At the rVV10 level, AgAl [Cmme, no. 67] (remark: doubtful) shows a density of states within about 0.2 eV of the Fermi energy of 0.290 states/eV per atom.

According to DFT (LDA), Mg<sub>2</sub>AgAlS<sub>4</sub> [I-42m, no. 121] has an electron effective mass of 0.23 m_e.